Simulation summary

At the rev-vdW-DF2 level, the surface reaction NH2N_ads → NH2_ads + N_ads on single-crystal Ru(10-15) (remark: not checked against measurements) shows a reaction energy for separately adsorbed reactants and products of -2.01 eV.

According to RPBE//rev-vdW-DF2, the reaction Mo(EtCp)* → Mo* + (EtCp)* on Mo(110) (remark: this method puts whole depositions too far uphill) has a reaction energy for separately adsorbed reactants and products of -0.34 eV.